DFT results

compound & symmetry & functional & remark & formation energy from the elements [eV atom⁻¹] \\
\hline
Hf2TiRu3Fe3Ge3 & No. 44 & HSE06 & - & -0.4 \\
Mg3Sr & No. 225 & HSE06 & doubtful: it includes the strain energy of another functional's geometry & 0.0 \\
ordered Mg0.2Cd0.8Te & No. 119 & optB88-vdW & doubtful: it includes the strain energy of another functional's geometry & -0.5 \\
Lu2NbPO8 & No. 111 & r²SCAN+D3(BJ) & - & -3.3 \\
ordered Zn0.75Cd0.25S0.25Se0.25Te0.5 & No. 8 & LDA & - & -0.5 \\
HfCuPtPd & Pmmm & rSCAN & doubtful: it includes the strain energy of another functional's geometry & -0.6 \\
ordered GeS0.5Se0.5Te & No. 156 & HSE06 & doubtful: it includes the strain energy of another functional's geometry & 0.1 \\
Pt4Cd & No. 166 & LDA & - & -0.1 \\
NbRh2Al & P4/mmm & HSE06 & - & -1.0 \\
Cd3PbSe4 & No. 221 & PET-OMat-S (machine-learned potential) & - & -0.5 \\
Ba2ZrSnO6 & No. 87 & r²SCAN+rVV10 & - & -3.1 \\
ordered Sr0.5Ca0.5PtGeSi2 & No. 38 & r²SCAN-L & - & -0.6 \\